| crystal | symmetry | functional | net spin moment [μB per atom] |
|---|---|---|---|
| Sr2Cu2NpS5 | C2/m | r²SCAN | 0.00 |
| Ca3YMn4O12 | Pm | r²SCAN+U | 0.65 |
| RbCrVS3 | P21/m | r²SCAN | 0.00 |
| KU3O9 | Cmmm | r²SCAN+U | 0.00 |
| CoNi4Al5 | P4/mmm | r²SCAN | 0.06 |
| GdCd2 | P6/mmm | r²SCAN | 2.58 |
| RbCeSeS | R3m | r²SCAN+rVV10 | 0.25 |
| Li4TcO4 | P-1 | r²SCAN | 0.00 |
| Rb3Y3PuTe8 | R-3m | r²SCAN+rVV10 | 0.00 |
| Cs4PaU3S12 | Im-3m | r²SCAN+rVV10 | 0.00 |
| Na2ZnMn2O6 | C2/m | r²SCAN+U | 0.55 |
| CuC10N3H9Cl2 | C2 | r²SCAN+rVV10 | 0.04 |
| CsMnCr2O8 | P-1 | r²SCAN+U | 0.00 |
| La4CuAg | P4/mmm | r²SCAN | 0.42 |
| Li3Mn3Ti2O10 | P-1 | r²SCAN+U | 0.00 |
| Sc5Si2Bi | I4/mcm | r²SCAN | 0.26 |
| Ti4VBi2 | I4/mcm | r²SCAN | 0.00 |
| NaCeTeS | R3m | r²SCAN+rVV10 | 0.00 |
| Na4CuTeO6 | C2/c | r²SCAN+U | 0.08 |
| Fr2NpS3 | C2/c | r²SCAN+rVV10 | 0.50 |
| K3Yb(SO4)3 | Cc | r²SCAN | 0.05 |
| Mn3Co4Si | I4/mmm | r²SCAN | 1.62 |
| Sc2Cr4Co3C3 | C2/c | r²SCAN | 0.79 |
| Ce6PuCoSn2 | Fm-3m | r²SCAN | 0.00 |